Calculated properties

[optB86b-vdW] bilayer of GaSe-type GaInS2 (S-In-Ga-S from the bottom) on ZrS2 sliding from AbC AccA to AbC BaaB stacking, stacking sequence read from the bottom up, capital letters denote anions, lattice-matched by strain (remark: not checked against measurements): cell parameter a = 3.688 Å, Δ(V_vac,top − V_vac,bottom) = -40.0 mV, switchable 2D polarization (half the absolute change in out-of-plane dipole moment per unit area) = 0.177 pC/m, maximum restoring shear stress on sliding out of AbC AccA stacking = 349 MPa
[HSE06 ΔSCF on r²SCAN geometries] amorphous-phase In2O3, O atom (of a hydroxyl; neighbours In at 2.12 Å (which has 5 O), In at 2.19 Å (6 O); H at 0.988 Å; 0.99 Å from the defect) at interstitial H (charge +1; as a hydroxyl; nearest metals In at 2.5 Å, In at 2.6 Å, In at 2.7 Å, In at 2.8 Å and In at 3.0 Å) (remark: a learned potential made the glass; without the cell's charged background, about 0.2 eV higher per unit of positive charge): O 1s core-level binding energy shift relative to the O average in the defect-free film = 1.36 eV
[DFT (r2SCAN)] cubic Ir (#225), (210) facet, step-terminated 15.5 Å slab, 4.71 Å by 7.19 Å surface mesh at 77°, Ir site 0.69 Å under the top atom: QTAIM atomic charge = -0.05 e, nearest-neighbour Ir-Ir distance = 2.633 Å
[transition-state theory with Eckart tunneling on r²SCAN-D4//ωB97X-D3(BJ)] gas-phase protonolysis of CpRh(butadiene) by HBr, giving Rh(CH2CHCHCH2)Br and CpH (remark: the same calculation in ωB97M-V missed its lab check on rates): log₁₀ of the rate coefficient in cm³ molecule⁻¹ s⁻¹ at 100 °C in the high-pressure limit = -22.7, log₁₀ of the rate coefficient in cm³ molecule⁻¹ s⁻¹ at 200 °C in the high-pressure limit = -20.8, log₁₀ of the rate coefficient in cm³ molecule⁻¹ s⁻¹ at 300 °C in the high-pressure limit = -19.6, log₁₀ of the rate coefficient in cm³ molecule⁻¹ s⁻¹ at 400 °C in the high-pressure limit = -18.7
[PBEsol ΔSCF on r²SCAN geometries] α-Al2O3 (R-3c), Ca on Al's site next to interstitial H, charge 0, atom: O with 1 H at 0.98 Å, 3 Al at 1.91 to 2.14 Å and 1 Ca at 2.37 Å, 1.0 Å from the defect (remark: such values missed their lab check): ΔBE(O 1s) vs. defect-free bulk = 1.79 eV
[r²SCAN+rVV10//rev-vdW-DF2] the reaction Cu(P(CH3)3)(acac)* → Cu(CH3C(O)CHC(CH2)O)(P(CH3)3)* + H* on Al-terminated θ-CuAl2(001) precovered with 1.6 acac per nm², 1.83 nm² cell, acac: acetylacetonate (remark: the same calculation in rev-vdW-DF2 missed its lab check on clean surfaces' barriers; the surface itself rearranges; any barrier to entering the layer is left out): apparent activation energy relative to the gas-phase reactant = -2.27 eV
[CCSD(T)//ωB97X-D3(BJ)] gas-phase protolysis SiH3N(CH3)2 + CH3CH(CH3)OH → SiH2(N(CH3)2)(OCH(CH3)2) + H2 (remark: the same calculation in ωB97M-V missed its lab check on activation energies): enthalpy of the singlet transition state relative to the separated reactants at 298 K = 112.9 kJ/mol
[hybrid DFT (HSE06)] wurtzite AlN (P63mc), Fe on Al's site, net spin 4 μB at charge +1 and 5 μB at charge 0: generalized coordinate change ΔQ, charge states +1/0 = 0.92 amu^½ Å, maximum displacement of any atom between the q = +1 and q = 0 geometries = 0.10 Å
[r²SCAN with a full core hole] amorphous GaZnO_x (Ga/Zn = 1/2), O atom (neighbours Ga at 1.92 Å (which has 5 O), Zn at 1.93 Å (4 O), Zn at 1.95 Å (4 O), Zn at 2.39 Å (5 O)), defect-free, melt-quenched sample 1, broadened by 1 eV, energy scale aligned to the experimental peak of ZnO (remark: such values missed their lab check; a learned potential made the glass): photon energy at which the O K-edge absorption cross section first reaches 0.25 Mb = 532.40 eV, center of gravity of the O K-edge absorption from 528 to 548 eV = 538.69 eV, O K-edge NEXAFS peak position (1st of 2) = 534.1 eV, O K-edge photoabsorption peak location (no. 2 of 2) = 545.5 eV
[r²SCAN+rVV10 on rev-vdW-DF2 geometries] bare Co(0001), ordered monolayer of the carboxylic acid C12H22O2 (R-COOH → RCOO* + ½ H2, R = undec-10-enyl) (remark: this kind of calculation missed its lab check): grafting density σ with minimum energy per molecule (σ = 3.81, 4.76 or 5.44) = 4.76 molecules/nm²
[PBEsol on r²SCAN geometries] TiN(001)/a-Al2O3/TiN(001) MIM structure with 5.2 added oxygen atoms per nm², interstitial O (1.7 Å into the amorphous Al2O3 from the electrode's outer plane; nearest its centre are O at 0.0 Å, Al at 1.7 Å and Ti at 1.7 Å) in a stack (remark: atoms' shifts narrowly missed their lab check; one small model of the interface; the stack has a lower, rebuilt form; includes a wider rearrangement of the stack; atoms move off their sites): defect-induced initial-state ΔE_B(Al 2p) for one atom at a distance of 1.7 Å from the defect center = -0.76 eV, defect-induced initial-state ΔE_B(Ti 2p) for one atom at a distance of 1.7 Å from the defect center = -0.05 eV, defect-induced initial-state ΔE_B(N 1s) for one atom at a distance of 2.7 Å from the defect center = -0.19 eV, initial-state O 1s binding-energy shift caused by the defect (one atom 2.8 Å from the defect's centre, the 4th highest in value of 4 sorts there) = -0.85 eV, initial-state O 1s BE shift due to the defect for the atom with the 3rd highest of 4 distinct values 2.8 Å from its center = -0.08 eV, defect-induced initial-state O 1s binding-energy shift for one atom 2.8 Å from the defect center (2nd highest value among 4 site types at that distance) = 0.00 eV
[DFT (r2SCAN)] reconstructed OH-terminated amorphous InGaZnO4 after substitution of OH by Cl at an areal density of 6.9 nm⁻², recoil ejection of ZnCl from the surface, ZnCl (bridging ligands included) kicked normal to and out of the surface, 3 Zn-O, 1 Zn-Cl and 2 Cl-Zn bonds to the surface, Zn lying 1.70 Å below the top atom, 1.16 nm² lateral cell, 0 K (remark: a learned potential made the glass; on a coarse k-mesh that may miss the band edges): calculated pre-recoil slab bandgap = 2.01 eV
[LC-ωPBE-D3(BJ)/SMD//B3LYP-D4 with no outer waters] the aqueous conversion of [Ca(C4H4O6)(OH)(H2O)4]⁻ (distorted octahedral, singlet, ligand bound by 1 carboxyl O, protonated at alcohol O ×2) to [Ca(C4H3O6)(H2O)4]⁻ (capped trigonal prismatic, singlet, ligand bound by 1 alcohol O, 1 alcohol OH and 1 carboxyl O, protonated at coordinated alcohol O), balanced by liquid water; ligand, in any protonation state: L-tartrate (remark: not checked against measurements): ΔG°(25 °C) = -3.8 kJ/mol
[r²SCAN-D4//ωB97X-D3(BJ)] gas-phase ligand exchange Mo((CH3)3CN)2(N(CH3)2)2 + BH3 → MoH((CH3)3CN)2(N(CH3)2) + BH2N(CH3)2 (remark: not checked against measurements): enthalpy of the singlet transition state for step 2 of 2 relative to the separated reactants at 298 K = -106.6 kJ/mol
[r²SCAN on r²SCAN+rVV10 geometries] F-terminated amorphous SiO2 (4.1 F nm⁻²), intact adsorbed HNMe2, adsorbed at an areal density of 0.69/nm² (remark: one small patch, and a learned potential made the glass; the surface is metastable, as it has a lower form): adsorbate-induced VL shift vs. the surface before adsorption = -0.99 eV
[HSE06 on r²SCAN geometries] amorphous In-Ga oxide (In:Ga = 1:1), Ga atom (bonded to 4 O at 1.82 to 1.87 Å), defect-free, quenched sample 7 (remark: such values missed their lab check; a learned potential made the glass): ⁷¹Ga quadrupole coupling constant (C_Q) = 12.3 MHz